First-principles data

tetragonal AcCsMo₂O₇ (P4/mmm) / r²SCAN+U / shortest Mo–O bond length: 1.73 Å / shortest Ac–O bond length: 2.70 Å / shortest Cs–O bond length: 3.19 Å
Ba2In5As5 (Pnma) / r²SCAN+rVV10 / shortest In–As bond length: 2.67 Å / shortest Ba–As bond length: 3.31 Å